First-principles data

Crystal  Symmetry  System  Method  Remark  Result
hexagonal hafnium  P63/mmc  antimony on a hafnium site at an I2-type (0001) stacking fault  r2SCAN  -  distance between antimony and its closest atom, for Sb on the site nearest the fault plane 3.137 angstrom; nearest-neighbor distance of Sb far from the fault 3.127 angstrom; V_rel (far from the fault) -3.0 Å3
an extra Sb atom in hydrogenated amorphous silicon carbonitride (SiCN:H) with 39% H  -  charge +1, mean over cells' lowest sites  r2SCAN  this method missed its lab check; the glass is a bond-switching model  dNN of Sb 2.08 angstrom
an extra Sb atom in organosilicate glass (SiCOH) with CH2 as a quarter of its bridges  -  charge -1, mean over cells' lowest sites  r2SCAN  this method missed its lab check; the glass is a bond-switching model  dNN of Sb 1.88 angstrom
cubic tungsten  Im-3m  W-site Sb impurity at the screw dislocation (b = 1/2⟨111⟩), 1/2⟨111⟩ dislocation, line along ⟨111⟩, one defect every 8.2 Å along the dislocation  PBEsol  -  dNN(Sb) in the bulk 2.78 angstrom; Löwdin charge of Sb in the bulk 0.13 e
an extra Sb atom in amorphous SiO2  -  charge +1, mean over cells' lowest sites  r2SCAN  this method missed its lab check; a learned potential made the glass  dNN of Sb 2.24 angstrom
CdTe  F-43m  Sb on Te's site at the perfect screw dislocation, Burgers vector 1/2⟨110⟩, line along ⟨110⟩, core structure: shuffle set, in the middle of a six-membered ring, one defect per 18.5 Å of line  r2SCAN  -  nearest-neighbor distance of Sb at the dislocation core, charge state +1 2.74 angstrom; Löwdin Q(Sb), core site, charge state +1 -0.77 e; distance of the lowest-energy site from the dislocation core centre, charge state +1 2.3 angstrom; percentage excess in Voronoi volume, in the pristine core, at its preferred site in charge state +1 -1.4 %
an extra Sb atom in organosilicate glass (SiCOH) with two methyl groups to three Si  -  charge 0, mean over cells' lowest sites  r2SCAN  this method missed its lab check; the glass is a bond-switching model  dNN of Sb 2.06 angstrom
cubic aluminum arsenide  F-43m  Sb_Al at the (110) APB, translated along the interface relative to the ideal geometry, total charge 0  r2SCAN  -  distance between antimony and its closest atom, for Sb on the site nearest the fault plane 2.638 angstrom; nearest-neighbor distance of Sb far from the fault 2.745 angstrom; V_rel (far from the fault) 18.7 Å3
cubic copper  Fm-3m  Sb solute substituting for Cu at the 60° dislocation with Burgers vector 1/2⟨110⟩, slip vector 1/2⟨110⟩ on (111), line sense along ⟨110⟩, one defect per 7.6 Å of dislocation length  PBEsol  -  dNN(Sb) in the bulk 2.58 angstrom; Löwdin charge of Sb in the bulk -0.73 e